Relaxed structures from a DFT study of these cases:
- C on O's site with added H near the interface of amorphous HfO2 on amorphous InGaZn4O7
- C on O's site near the interface of amorphous HfO2 on amorphous InGaZn4O7

They can include metastable forms and reference structures, such as a clean host or a free molecule. Learned potentials proposed many of the starting structures, and made any amorphous part.

A periodic cell (CGa11Hf40In11O156Zn44, charge +4), relaxed in r2SCAN:
263
Lattice="11 0 0 0 11 0 0 0 26.5684" pbc="T T T"
O 4.37 8.578 0.184
O 10.947 7.132 0.602
In 1.667 2.49 0.742
O 2.849 6.487 0.836
O 6.82 8.946 0.912
O 9.752 9.558 0.856
Zn 0.248 10.793 0.986
Zn 7.424 7.09 1.102
Zn 5.955 1.755 1.267
O 6.287 5.52 1.322
O 1.232 4.402 1.377
Zn 2.854 8.42 1.463
In 8.006 10.532 1.544
O 5.211 10.94 1.564
O 1.847 9.977 1.782
O 0.018 1.574 1.915
Zn 4.59 6.075 1.927
Zn 10.227 8.099 2.129
Zn 3.405 0.059 2.199
O 7.923 1.381 2.42
O 2.738 1.919 2.476
O 5.602 3.151 2.546
Zn 5.591 9.127 2.51
O 9.054 4.065 2.606
Zn 7.097 4.3 2.619
Zn 1.872 5.643 2.607
Ga 9.461 2.3 2.683
O 8.619 7.174 2.766
O 4.326 7.756 2.914
Zn 1.12 1.73 3.589
O 3.576 5.311 3.558
O 7.179 9.851 3.591
In 3.955 3.158 3.718
O 0.483 6.25 3.881
In 9.28 5.587 4.043
O 10.404 9.068 3.974
O 4.185 10.567 4.039
Zn 6.025 0.231 4.317
Zn 8.293 8.492 4.3
O 10.213 1.824 4.407
O 7.304 4.876 4.573
Ga 3.813 6.968 4.61
O 2.343 8.291 4.636
Zn 10.403 10.886 4.744
Ga 0.564 7.877 4.793
O 5.308 1.989 4.968
O 2.12 3.126 4.979
Ga 2.886 9.989 5.103
O 1.465 0.258 5.153
Zn 6.64 3.306 5.35
Zn 1.209 4.903 5.39
O 8.565 7.132 5.648
O 5.281 7.358 5.683
O 10.283 4.773 5.824
Zn 9.775 2.88 6.044
Zn 6.706 6.085 6.037
O 2.693 6.026 6.089
Ga 1.731 1.799 6.24
O 9.357 10.615 6.337
O 6.309 10.812 6.439
Zn 5.051 1.346 6.738
O 7.934 2.433 6.717
O 0.343 7.772 6.657
Zn 5.614 8.955 6.696
O 5.503 4.366 6.752
O 3.474 9.409 6.843
Ga 7.921 0.548 7.001
O 0.311 2.386 7.181
Zn 3.764 4.888 7.211
O 3.165 1.265 7.306
In 9.63 6.329 7.266
Zn 2.263 7.533 7.332
Zn 10.215 9.269 7.349
O 7.675 5.587 7.926
O 1.071 10.207 8.127
Ga 3.015 10.586 8.18
In 6.742 3.692 8.368
O 6.391 8.453 8.427
O 5.453 2.026 8.507
Zn 0.54 3.671 8.65
O 2.564 4.16 8.634
O 10.741 5.437 8.736
C 0.779 0.285 8.808
O 8.275 0.471 8.838
O 9.467 8.503 8.923
Zn 3.507 2.554 9.039
O 3.224 7.269 8.976
Ga 10.039 0.996 9.237
O 1.745 0.832 9.404
In 6.773 6.514 9.607
Zn 4.657 8.43 9.553
O 4.093 10.326 9.636
O 10.255 2.695 9.821
O 5.23 5.013 9.806
In 7.671 9.442 9.882
Zn 5.438 0.795 9.976
In 3.173 5.623 10.276
Ga 10.312 5.869 10.448
O 7.23 3.366 10.479
In 10.734 9.018 10.642
O 10.191 0.003 10.792
Zn 7.897 1.624 10.828
O 4 2.001 10.85
O 8.465 6.175 10.86
O 0.533 7.152 10.925
O 6.032 8.002 10.903
O 6.794 0.05 11.074
Zn 5.406 3.649 11.304
O 8.784 8.954 11.635
O 1.6 9.676 11.644
In 3.247 10.905 11.646
Zn 10.691 2.555 11.737
Zn 8.418 4.384 11.758
O 2.382 4.502 11.818
O 10.432 4.559 11.761
O 3.709 6.852 12.088
Zn 2.055 7.867 12.08
Zn 2.685 2.647 12.359
O 8.942 1.709 12.457
Zn 9.223 10.743 12.452
Zn 8.221 7.394 12.604
O 4.726 9.764 12.572
Ga 5.112 7.949 12.662
O 0.952 1.812 12.962
O 5.054 4.044 13.127
Zn 6.315 10.829 13.064
Zn 0.274 5.563 13.206
O 3.669 1 13.39
Zn 3.35 5.172 13.485
O 6.505 7.014 13.463
O 8.078 4.179 13.625
O 1.325 7.14 13.699
O 6.472 1.667 13.838
O 9.537 6.661 13.87
O 10.179 9.991 13.933
Zn 0.902 10.998 13.851
Ga 8.185 2.373 14.078
Zn 6.344 5.089 14.074
O 2.862 3.265 14.322
O 7.188 9.612 14.293
Zn 10.694 8.152 14.402
Hf 4.722 2.315 14.684
O 10.82 4.277 14.679
O 4.498 8.264 14.675
Zn 4.016 10.305 14.676
O 2.104 9.756 14.791
Hf 1.082 2.759 15.016
O 9.312 1.527 15.265
Hf 9.176 5.279 15.397
O 3.054 5.796 15.37
Hf 2.53 7.745 15.358
Hf 8.735 10.309 15.48
Hf 6.487 7.874 15.569
O 0.981 0.925 15.675
O 7.199 5.917 15.672
O 4.678 0.724 15.996
O 5.063 3.838 15.99
O 0.628 7.83 16.139
O 8.457 8.331 16.141
O 8.114 3.716 16.196
O 7.477 0.474 16.556
O 10.294 9.947 16.673
O 1.811 3.391 16.8
Hf 1.333 10.304 16.935
O 5.276 6.599 17.003
O 5.842 9.137 17.023
Hf 3.328 4.762 17.119
O 2.911 8.835 17.089
O 9.72 6.002 17.159
Hf 8.686 2.069 17.291
Hf 6.543 4.73 17.412
Hf 10.165 7.977 17.55
Hf 5.774 0.117 17.671
O 1.941 0.734 18.13
O 10.174 3.503 18.087
Hf 4.416 7.961 18.191
O 10.125 0.996 18.307
O 7.197 2.926 18.36
O 2.907 6.316 18.367
Hf 0.864 2.335 18.508
O 4.811 4.305 18.469
O 0.503 9.271 18.645
O 7.606 5.859 18.765
O 8.772 8.672 18.948
O 7.439 0.347 19.002
O 4.662 9.922 18.971
O 5.062 1.524 19.214
O 2.232 3.854 19.222
Hf 9.504 5.133 19.202
O 0.139 6.718 19.246
Hf 9.263 10.632 19.603
O 5.537 7.434 19.854
Hf 4.117 3.272 20.077
Hf 1.734 5.669 20.139
Hf 7.135 2.023 20.343
Hf 7.591 7.681 20.274
O 8.58 3.655 20.424
O 0.543 2.018 20.491
Hf 1.07 8.862 20.483
Hf 4.321 0.013 20.576
O 2.362 10.381 20.619
O 10.863 4.683 20.79
O 2.626 7.536 20.787
O 8.907 1.144 20.882
O 8.889 6.401 20.958
O 10.792 10.363 21.046
O 3.285 1.731 21.136
O 5.832 3.465 21.1
O 3.447 4.922 21.281
O 8.259 9.535 21.297
O 6.112 0.544 21.464
Hf 9.952 2.762 21.568
Hf 4.632 7.376 21.719
Hf 1.54 0.827 21.845
O 4.681 9.443 21.883
O 10.898 7.92 22.064
O 6.669 7.954 22.17
O 1.322 5.84 22.413
Hf 10.109 5.898 22.493
O 7.759 2.525 22.705
O 5.667 5.896 22.722
Hf 6.571 10.005 22.683
O 1.549 3.039 22.843
O 1.501 9.654 22.947
Hf 9.86 9.866 22.865
O 10.786 1.081 23.009
Hf 6.437 4.068 22.973
O 10.188 3.912 23.241
Hf 2.764 4.481 23.184
O 3.555 7.373 23.448
Hf 1.513 7.656 23.446
O 8.197 5.473 23.463
O 4.532 3.433 23.601
O 8.235 10.851 23.601
O 2.556 0.839 23.666
O 8.818 8.235 23.788
Hf 7.052 7.074 24.12
O 5.674 0.593 24.28
Hf 0.332 2.468 24.513
O 10.934 6.709 24.532
O 6.05 8.906 24.524
Hf 7.684 1.505 24.613
Hf 4.047 1.813 24.809
O 10.736 9.698 24.758
Zn 8.978 4.18 24.926
O 2.431 5.65 24.899
Hf 1.822 10.406 24.894
O 7.055 3.552 24.992
O 9.438 2.065 25.204
O 5.543 6.136 25.333
O 2.084 8.413 25.303
O 2.276 2.954 25.366
Hf 3.835 7.134 25.501
Hf 9.832 8.103 25.631
O 10.809 4.144 25.722
O 3.606 10.998 25.841
O 8.197 6.964 25.905
O 0.865 0.872 25.99
Hf 5.513 10.159 26.074
Zn 5.807 4.385 26.278
Hf 0.953 5.622 26.315
O 7.146 0.513 26.4
O 4.875 2.659 26.431

A periodic cell (CGa11Hf40In11O156Zn44, charge +4), relaxed in r2SCAN:
263
Lattice="11 0 0 0 11 0 0 0 26.5684" pbc="T T T"
O 4.318 8.53 0.172
O 10.933 7.087 0.62
In 1.491 2.456 0.772
O 2.812 6.396 0.802
O 6.729 8.844 0.942
O 9.659 9.47 0.902
Zn 0.134 10.725 0.959
Zn 7.373 7.016 1.104
Zn 5.88 1.698 1.34
O 6.228 5.463 1.345
O 1.116 4.375 1.382
Zn 2.776 8.345 1.433
In 7.893 10.424 1.596
O 5.146 10.882 1.55
O 1.77 9.917 1.677
O 10.868 1.46 1.963
Zn 4.522 5.989 1.97
Zn 3.312 0.009 2.131
Zn 10.199 8.03 2.171
O 7.725 1.279 2.473
O 2.591 1.851 2.474
O 5.439 3.133 2.549
Zn 5.458 9.046 2.52
O 8.958 3.872 2.561
Zn 6.998 4.191 2.616
Zn 1.786 5.598 2.598
Ga 9.309 2.105 2.782
O 8.59 7.055 2.802
O 4.161 7.687 2.895
Zn 0.981 1.512 3.604
O 3.447 5.252 3.585
O 7.008 9.748 3.606
In 3.78 3.097 3.717
In 9.301 5.392 3.919
O 0.395 6.151 3.894
O 4.02 10.544 3.994
O 10.289 8.924 4.056
Zn 8.216 8.415 4.264
Zn 5.844 0.181 4.352
O 10.017 1.587 4.506
O 7.309 4.83 4.515
Ga 3.597 6.949 4.63
O 2.194 8.279 4.63
Ga 0.465 7.76 4.901
O 5.123 2.081 5.021
O 1.906 3.019 5.01
Zn 10.196 10.668 5.035
O 1.338 0.232 5.138
Ga 2.738 9.974 5.103
Zn 6.545 3.321 5.401
Zn 1.17 4.829 5.395
O 5.095 7.392 5.61
O 10.212 4.546 5.779
Zn 6.558 6.149 5.776
O 8.303 7.163 5.856
Zn 9.623 2.696 6.111
O 2.602 5.949 6.122
O 8.646 10.222 6.196
Ga 1.559 1.724 6.282
O 5.91 10.884 6.39
Zn 5.215 9.017 6.631
O 7.783 2.349 6.724
O 0.228 7.343 6.666
Zn 4.754 1.456 6.777
O 5.687 4.606 6.77
O 3.3 9.632 6.865
Ga 7.578 0.492 6.988
C 10.856 9.688 7.082
Zn 3.927 5.051 7.183
In 9.676 6.024 7.232
Zn 8.086 8.611 7.173
O 0.044 1.909 7.313
O 2.913 1.404 7.503
Zn 1.777 6.844 7.857
O 8.048 5.281 8.239
O 6.339 8.448 8.179
O 10.554 9.642 8.173
Ga 2.915 10.662 8.308
O 5.248 2.256 8.479
In 6.74 3.71 8.452
O 2.92 4.605 8.747
O 7.616 0.288 8.802
O 0.083 5.857 8.918
O 8.837 7.893 8.897
Ga 0.435 1.462 9.062
O 3.194 7.414 9.076
Zn 3.33 2.76 9.225
O 1.406 10.874 9.263
Zn 4.691 8.541 9.432
In 7.086 6.611 9.572
O 4.231 10.482 9.607
Zn 5.729 0.866 9.692
O 1.431 2.647 9.99
O 5.628 5.105 9.967
Ga 10.109 7.021 10.048
In 7.536 9.563 10.017
Zn 0.953 4.524 10.103
O 10.189 0.908 10.311
In 3.677 5.8 10.368
O 7.463 3.234 10.483
Zn 8.284 1.476 10.616
O 0.515 7.936 10.738
O 6.122 8.123 10.784
In 0.125 9.974 10.762
O 4.113 2.168 10.992
O 8.659 6.361 11.054
O 6.801 0.258 11.182
Zn 5.696 3.497 11.409
O 9.11 9.28 11.388
O 10.623 4.319 11.592
Zn 8.68 4.45 11.587
In 3.558 0.131 11.651
O 2.367 4.784 11.711
Zn 10.709 2.368 11.871
Zn 2.078 8.029 11.992
O 1.82 10.028 12.012
O 3.824 7.056 12.107
Zn 2.628 2.856 12.205
O 9.002 1.646 12.54
Zn 8.457 7.655 12.623
O 4.883 9.862 12.627
Ga 5.261 8.084 12.675
Zn 9.004 10.721 12.706
O 1.114 1.815 13.011
Zn 0.32 5.51 13.045
Zn 6.311 0.144 13.093
O 5.131 4.225 13.102
O 6.717 7.235 13.449
O 3.82 0.997 13.544
O 8.254 4.258 13.496
Zn 3.408 5.262 13.507
O 1.448 7.12 13.575
Zn 6.555 5.229 13.837
O 9.683 6.691 13.815
Zn 1.121 10.971 13.834
O 6.536 1.908 13.929
O 7.62 9.972 13.923
O 10.387 9.984 13.897
Ga 8.299 2.477 14.111
O 2.913 3.362 14.201
Zn 10.862 8.158 14.344
O 10.898 4.285 14.627
Hf 4.755 2.399 14.723
O 4.632 8.278 14.694
Zn 4.122 10.341 14.72
O 2.229 9.762 14.911
Hf 1.163 2.762 14.984
O 9.42 1.535 15.278
Hf 9.257 5.302 15.325
Hf 2.593 7.736 15.338
O 3.151 5.816 15.423
Hf 8.893 10.314 15.498
O 7.232 5.855 15.605
O 1.089 0.946 15.712
Hf 6.487 7.772 15.66
O 8.444 8.369 16.038
O 4.788 0.79 16.055
O 8.196 3.683 16.094
O 5.039 3.869 16.08
O 0.704 7.661 16.084
O 7.599 0.406 16.59
O 10.468 9.849 16.64
O 1.903 3.38 16.776
O 5.383 6.605 17.039
O 5.902 9.137 17.039
Hf 1.464 10.312 16.953
O 9.726 5.987 17.125
O 2.974 8.772 17.098
Hf 3.376 4.757 17.169
Hf 8.781 2.066 17.253
Hf 6.592 4.675 17.384
Hf 10.303 7.92 17.554
Hf 5.851 0.11 17.685
O 10.228 3.475 18.062
O 2.043 0.731 18.181
Hf 4.465 7.959 18.221
O 10.178 0.937 18.286
O 7.249 2.882 18.3
O 2.987 6.32 18.437
Hf 0.928 2.313 18.49
O 4.881 4.322 18.52
O 0.665 9.182 18.628
O 7.641 5.817 18.737
O 8.863 8.632 18.922
O 7.451 0.298 19.047
O 4.681 9.924 18.968
O 5.12 1.522 19.243
O 2.277 3.845 19.205
Hf 9.53 5.103 19.182
O 0.168 6.657 19.197
Hf 9.278 10.609 19.606
O 5.587 7.428 19.873
Hf 4.164 3.257 20.085
Hf 1.764 5.646 20.155
Hf 7.161 1.998 20.348
Hf 7.642 7.672 20.269
O 8.61 3.616 20.395
O 0.579 2.002 20.471
Hf 1.116 8.855 20.507
Hf 4.361 0.003 20.589
O 2.404 10.36 20.671
O 10.885 4.658 20.778
O 2.638 7.509 20.847
O 8.935 1.121 20.878
O 8.911 6.363 20.943
O 10.812 10.334 21.033
O 5.868 3.447 21.113
O 3.321 1.714 21.157
O 3.473 4.897 21.287
O 8.291 9.495 21.284
O 6.146 0.516 21.482
Hf 9.983 2.735 21.554
Hf 4.668 7.343 21.733
Hf 1.563 0.82 21.853
O 4.712 9.413 21.881
O 10.914 7.873 22.054
O 6.705 7.916 22.176
O 1.335 5.791 22.409
Hf 10.12 5.862 22.493
O 7.768 2.49 22.708
O 5.679 5.861 22.742
Hf 6.589 9.967 22.698
O 1.57 2.997 22.842
Hf 9.894 9.826 22.875
O 10.79 1.058 22.984
Hf 6.454 4.025 22.997
O 1.45 9.618 22.978
O 10.207 3.878 23.227
Hf 2.787 4.439 23.177
Hf 1.535 7.604 23.437
O 8.211 5.433 23.464
O 3.58 7.359 23.46
O 4.54 3.387 23.62
O 8.255 10.818 23.589
O 2.509 0.802 23.704
O 8.837 8.193 23.792
Hf 7.063 7.033 24.126
O 5.664 0.538 24.284
Hf 0.349 2.417 24.504
O 10.939 6.669 24.534
O 6.061 8.858 24.527
Hf 7.679 1.444 24.638
Hf 4.029 1.773 24.841
O 10.704 9.689 24.808
Zn 8.993 4.115 24.914
O 2.429 5.604 24.87
Hf 1.796 10.355 24.934
O 7.075 3.507 25.004
O 9.444 2.019 25.183
O 5.552 6.088 25.344
O 2.056 8.349 25.304
O 2.271 2.894 25.42
Hf 3.837 7.073 25.505
Hf 9.824 8.063 25.647
O 10.825 4.088 25.705
O 3.587 10.951 25.844
O 8.189 6.929 25.922
O 0.817 0.834 26.014
Hf 5.492 10.104 26.073
Zn 5.812 4.333 26.282
Hf 0.948 5.595 26.293
O 7.165 0.39 26.388
O 4.934 2.585 26.422

A periodic cell (CGa11Hf40In11O156Zn44, charge +4), relaxed in r2SCAN:
263
Lattice="11 0 0 0 11 0 0 0 26.5684" pbc="T T T"
O 4.321 8.575 0.209
O 10.942 7.114 0.587
In 1.385 2.46 0.832
O 2.817 6.422 0.802
O 6.762 8.886 0.882
O 9.659 9.483 0.858
Zn 0.142 10.719 1.009
Zn 7.388 7.037 1.081
O 6.24 5.497 1.321
Zn 5.868 1.736 1.357
O 1.073 4.405 1.405
Zn 2.778 8.344 1.464
In 7.915 10.461 1.577
O 5.126 10.913 1.59
O 1.775 9.915 1.716
Zn 4.496 5.942 1.921
O 10.793 1.458 2.005
Zn 10.175 8.02 2.132
Zn 3.296 0.015 2.205
Zn 5.488 9.006 2.432
O 7.687 1.29 2.519
O 2.533 1.845 2.521
O 5.364 3.23 2.471
O 8.905 3.92 2.675
Zn 6.949 4.26 2.662
Zn 1.725 5.59 2.65
O 8.581 7.06 2.771
Ga 9.256 2.154 2.853
O 4.207 7.668 2.88
O 3.425 5.238 3.54
O 7.001 9.739 3.551
Zn 0.926 1.556 3.653
In 3.758 3.099 3.719
O 0.34 6.149 3.92
O 10.288 8.97 3.994
In 9.224 5.456 4.056
O 3.972 10.589 4.091
Zn 5.858 0.207 4.229
Zn 8.202 8.421 4.213
O 10.016 1.668 4.552
O 7.223 4.905 4.571
Ga 3.665 6.897 4.576
O 2.215 8.228 4.606
Ga 0.437 7.792 4.833
O 5.204 2.079 4.902
O 1.858 2.998 5.035
Zn 10.19 10.71 5.009
Ga 2.688 9.928 5.133
O 1.229 0.126 5.182
Zn 6.534 3.363 5.411
Zn 1.14 4.842 5.455
O 5.119 7.343 5.619
O 8.406 7.178 5.763
O 10.218 4.612 5.911
Zn 6.607 6.112 6.038
O 2.645 5.933 6.06
Zn 9.662 2.747 6.209
O 8.721 10.294 6.158
Ga 1.523 1.663 6.279
O 5.943 10.864 6.291
Zn 5.336 9.024 6.466
O 0.315 7.487 6.634
Zn 4.857 1.48 6.663
O 7.782 2.372 6.723
O 5.517 4.497 6.812
Ga 7.597 0.505 6.928
O 3.086 9.414 6.96
Zn 8.249 8.68 7.09
O 3.032 1.281 7.246
In 9.719 6.22 7.338
Zn 2.175 7.437 7.332
O 0.057 1.771 7.361
Zn 3.841 5.164 7.376
O 7.853 5.368 7.916
O 6.401 8.43 8.011
C 10.971 9.406 8.021
Ga 2.973 10.705 8.288
In 6.706 3.673 8.425
O 5.311 2.088 8.46
O 7.604 0.271 8.739
O 3.498 6.989 8.731
O 2.771 4.194 8.801
O 8.886 7.923 8.78
O 0.795 9.099 8.755
O 10.934 5.71 8.942
Ga 0.202 1.17 9.152
Zn 3.451 2.435 9.152
Zn 4.769 8.393 9.196
Zn 0.92 4.152 9.327
O 1.947 0.625 9.525
In 7.141 6.579 9.456
O 4.309 10.311 9.506
Zn 5.829 0.687 9.679
O 5.601 5.009 9.925
In 7.738 9.482 9.862
O 10.898 2.736 9.993
O 10.032 0.074 10.063
O 7.51 3.158 10.414
In 3.599 5.595 10.364
Zn 8.45 1.42 10.466
Ga 10.363 6.282 10.584
O 6.169 8.072 10.605
O 4.132 2.071 10.962
O 8.525 6.218 11.025
O 0.457 7.617 11.143
O 6.961 0.18 11.192
In 10.848 9.597 11.347
Zn 5.731 3.459 11.363
In 3.452 0.043 11.495
Zn 8.602 4.336 11.629
O 8.826 9.045 11.578
O 10.617 4.764 11.737
Zn 10.835 2.733 11.925
O 2.516 4.624 11.853
O 3.853 6.992 11.974
O 1.794 9.934 12.013
Zn 2.194 7.988 12.102
Ga 5.344 8.028 12.345
O 9.147 1.719 12.387
Zn 2.848 2.756 12.355
O 4.782 9.734 12.444
Zn 8.641 10.768 12.578
Zn 8.382 7.474 12.661
Zn 6.06 0.141 13.006
O 1.161 1.901 13.005
O 5.196 4.16 13.084
Zn 0.386 5.7 13.263
O 4.002 0.93 13.441
O 6.589 7.22 13.443
Zn 3.495 5.217 13.518
O 8.281 4.263 13.555
O 10.346 10.034 13.588
O 1.489 7.251 13.734
Zn 1.057 0.04 13.851
O 6.599 1.889 13.864
Zn 6.539 5.192 13.925
Ga 8.351 2.445 13.966
O 9.664 6.786 13.956
O 7.44 10.075 13.965
O 3.034 3.261 14.333
Zn 10.855 8.303 14.459
O 10.927 4.343 14.695
Zn 4.055 10.34 14.742
Hf 4.865 2.365 14.766
O 4.542 8.393 14.851
Hf 1.215 2.828 15.017
O 2.142 9.798 14.971
O 9.369 1.57 15.235
Hf 9.269 5.338 15.41
O 3.184 5.831 15.36
Hf 8.781 10.423 15.411
Hf 2.582 7.767 15.466
O 7.244 5.928 15.62
O 1.058 1.015 15.686
Hf 6.4 7.823 15.654
O 5.136 3.895 16.045
O 4.791 0.795 16.076
O 8.386 8.47 16.058
O 8.207 3.776 16.2
O 0.683 7.637 16.191
O 10.477 9.859 16.333
O 7.58 0.454 16.6
O 1.891 3.46 16.814
O 5.337 6.626 17.035
Hf 1.398 10.406 16.978
Hf 3.421 4.787 17.12
O 5.893 9.152 17.09
O 9.71 6.067 17.219
O 2.872 8.883 17.248
Hf 8.762 2.115 17.257
Hf 6.602 4.709 17.417
Hf 10.14 8.066 17.454
Hf 5.853 0.127 17.732
O 10.211 3.524 18.099
O 2.038 0.839 18.153
O 10.184 0.966 18.21
O 7.236 2.892 18.332
O 2.97 6.331 18.331
Hf 4.438 8.003 18.251
Hf 0.921 2.4 18.528
O 4.867 4.303 18.505
O 0.308 9.465 18.606
O 7.603 5.845 18.787
O 8.752 8.689 18.894
O 7.47 0.317 19.049
O 4.704 9.942 18.998
Hf 9.487 5.144 19.234
O 5.095 1.532 19.256
O 2.275 3.867 19.262
O 0.289 6.93 19.331
Hf 9.339 10.629 19.576
O 5.583 7.458 19.865
Hf 4.151 3.26 20.096
Hf 1.798 5.713 20.133
Hf 7.623 7.73 20.29
Hf 7.161 1.997 20.364
O 8.6 3.666 20.41
Hf 1.024 8.785 20.37
O 0.59 2.019 20.496
O 2.353 10.333 20.544
Hf 4.314 0.001 20.598
O 10.906 4.72 20.74
O 2.695 7.595 20.7
O 8.966 1.149 20.837
O 8.945 6.44 20.934
O 5.857 3.451 21.114
O 10.835 10.343 21.053
O 3.288 1.701 21.189
O 3.551 5.042 21.218
O 8.309 9.526 21.285
O 6.125 0.524 21.471
Hf 9.989 2.757 21.561
Hf 4.648 7.37 21.708
Hf 1.539 0.728 21.821
O 4.65 9.446 21.918
O 10.913 7.983 22.072
O 6.669 7.98 22.179
O 1.362 5.928 22.352
Hf 10.161 5.905 22.483
O 7.781 2.499 22.677
O 5.69 5.887 22.72
Hf 6.518 10.028 22.747
Hf 9.82 9.855 22.836
O 10.793 1.143 22.929
O 1.68 3.246 22.952
Hf 6.492 4.058 22.978
O 1.632 9.711 22.979
O 10.245 3.936 23.195
Hf 2.917 4.661 23.152
O 8.223 5.471 23.426
O 3.532 7.268 23.418
Hf 1.513 7.724 23.442
O 4.575 3.453 23.633
O 8.222 10.844 23.603
O 2.327 0.981 23.767
O 8.804 8.226 23.784
Hf 7.054 7.051 24.107
O 5.66 0.539 24.26
Hf 0.476 2.443 24.467
O 10.948 6.691 24.51
O 5.987 8.855 24.541
Hf 7.699 1.492 24.654
O 10.754 9.644 24.711
Hf 4.001 1.86 24.844
Zn 9.058 4.12 24.877
O 2.468 5.61 24.928
O 7.129 3.558 24.976
Hf 1.802 10.412 24.958
O 9.489 2.044 25.1
O 5.544 6.114 25.326
O 2.098 8.393 25.3
Hf 3.843 7.125 25.511
O 2.317 2.872 25.588
Hf 9.821 8.076 25.622
O 10.88 4.077 25.689
O 3.599 10.992 25.798
O 8.195 6.931 25.895
O 0.776 0.823 26.05
Hf 5.489 10.148 26.068
Zn 5.858 4.366 26.263
Hf 0.967 5.601 26.302
O 7.163 0.439 26.394
O 5.037 2.586 26.363
